At the DFT-PBE level, the (111) surface plane of L12 MnPt3 [Pm-3m, No. 221] (thickness t = 11.3 Å) shows a work function of 5.17 eV.
At the rVV10 level, Bi substituting for Se (site 3 of 3) in Pd2Se3S [P21] (16.7% Bi) shows a DOS within ~0.4 eV of EF of 0.448 states/eV per atom.
According to DFT-PBEsol, Zr3Hf3CN5 [P31m, No. 157] has a cell volume per atom of 11.7 Å³ per atom.
At the PBEsol+D3(BJ) level, a two-dimensional (2D) nanosheet of ZnPS3 [C2/m, No. 12] (2-layer-thick film) shows an E_vac − E_CBM of 3.94 eV.